DFT results

Within HSE06, the vacancy-Ge pair (Vac<sub>N</sub>–Ge<sub>Al</sub>) in AlN (charge +1, spin 1/2, about Cs symmetry, nucleus: Al with 3 N at 1.86 to 1.87 Å, 3.14 Å from the atom with the most spin) (remark: the isotropic part lacks core polarization) is found to have a smallest-magnitude principal component of A(²⁷Al) of 60.5 MHz, an intermediate-magnitude principal component of A(²⁷Al) of 61.0 MHz and a ²⁷Al principal hyperfine constant A<sub>ii</sub> (largest in magnitude) of 86.8 MHz.

Co at an interstitial site in sapphire (Al<sub>2</sub>O<sub>3</sub>) (charge 0, spin 1/2, about C1 symmetry, nucleus: Al with 5 O at 1.81 to 2.22 Å and 1 Co at 2.07 Å, 2.07 Å from the atom with the most spin) was studied in HSE06 (remark: this charge is never the stable one; the isotropic part lacks core polarization), where its smallest-magnitude principal component of A(²⁷Al) equals -364 MHz, its intermediate-magnitude principal component of A(²⁷Al) equals -364 MHz and its ²⁷Al principal hyperfine constant A<sub>ii</sub> (largest in magnitude) equals -391 MHz.